According to B3LYP-D4/C-PCM, the aqueous cleavage of the Hf-O bond of Hf(OH)3-OHf(OH)3 (a cluster model of HfO2) by HF (1 further explicit water, etchant at 1 mol/L, a path on which the metal first binds the new group) (remark: this method missed its lab check; the metal has fewer neighbors than in many solids, so may react far more easily than its film; the metal may hold too few waters; ωB97M-V's barriers on metals are below measured ones; forms with a further bridge, which can be much lower, were left out) has a rise in G at 25 °C evaluated between the same two points as the ωB97M-V barrier of 56.5 kJ mol⁻¹.